{"formula": "Fe2CoPt", "sg": "Pmm2", "case": "+0.8% biaxial strain in the (001) plane", "xc": "EAM (force field)", "remark": "doubtful: it relaxed to a cell whose proportions differ from the given one's by over 8%", "E_strained − E_unstrained [meV atom⁻¹]": 0.917, "average of the two in-plane principal stresses (tension taken as positive) [GPa]": 1.574}